Calculated properties

Compound, Space group, Case, Theory, Result
monoclinic ScZr2Te4, "C2/m, monoclinic", -, r2SCAN+rVV10, elastic tensor component C46 8.1 GPa
monoclinic Ni6Al3Si, "P21/m, monoclinic", -, DFT-r2SCAN, width of the hyperbolic region 0.00 eV; average interband ε₂ between 800 and 2500 nm 26
cubic SnF3, "Fm-3m, cubic", -, DFT-r2SCAN, mean Bader basin volume V_Bader of Sn 14.8 Å³; mean Bader basin volume V_Bader of F 17.4 Å³
trigonal FeGaIrO6, "P-31c, trigonal", -, r2SCAN+U, Curie-Weiss temperature θCW -366 K
orthorhombic ScRu, "Imma, orthorhombic", recoil-free γ-ray resonance absorption by ruthenium-99, DFT-r2SCAN, "δIS (Ru, rel. to Ru metal) -0.08 mm/s; e²qQ for Ru 0.26 mm/s; electric field gradient (EFG) Vzz at ruthenium nuclei 3.33 ×10²¹ V/m²; asymmetry parameter of the electric field gradient at Ru 0.35"
monoclinic La8Zn2Al, "C2/m, monoclinic", -, DFT-r2SCAN, CIELAB lightness L* 86; colour parameter a* -1; yellowness (b*) 0.00; C*ab 1
tetragonal La2MnAlO6, "P4/mmm, tetragonal", -, r2SCAN+U, dNN(Al–O) 1.85 angstrom; dNN(Mn–O) 1.92 angstrom; dNN(La–O) 2.70 angstrom
monoclinic C13H14Cl2N4OZn, "P2/c, monoclinic", -, r2SCAN+rVV10, hole effective mass at 15° from the a* axis 7.5 m₀; hole effective mass along [010] 17 m₀; hole band mass in a direction inclined at 15° to [001] 25 m₀
triclinic C16H24CoN6O12, "P-1, triclinic", -, r2SCAN+rVV10 shifted to the HSE06 gap, direct absorption onset at α = 1 μm⁻¹ 3.91 eV; calculated optical absorption onset relative to Eg 0.09 eV; direct absorption onset at α = 10 μm⁻¹ 5.46 eV; optical absorption coefficient for vertical transitions at a wavelength of 589 nm 0.00 per μm; maximum theoretical PV efficiency for a 0.5-micrometer-thick absorber (direct absorption only) 0.1 %
tetragonal YTiCo2, "P4/mmm, tetragonal", -, DFT-r2SCAN, enthalpy of formation -0.20 eV per atom
monoclinic TlCa2AcSe4, "P2/m, monoclinic", -, r2SCAN+rVV10, conduction-band effective mass along the [101] axis 0.34 m₀; electron mass parallel to the b-axis 0.36 m₀; conduction-band effective mass along the [10−1] axis 5.8 m₀
Cs2RbSeF, P4/mmm, -, r2SCAN+rVV10 shifted to the HSE06 gap, long-wavelength refractive index 1.90; ε_inf 3.60; index of refraction n for 589 nm light 2.00; long-wavelength birefringence 0.014; birefringence at a wavelength of 589 nm 0.029; νd 11